a single F adatom on Ni(100) by RPBE (remark: not checked against measurements) -> E_ads (vs. isolated atom, negative = bound) -3.903 eV
single chromium adatom on a bare GaN(10-10) surface by HSE06+D3(BJ)//r2SCAN+rVV10 (remark: the same calculation in r2SCAN+rVV10 missed its lab check on metal adatoms; the adatom is metastable, as it's lower once it enters or rearranges the surface) -> E_ads (vs. isolated atom, negative = bound) -2.178 eV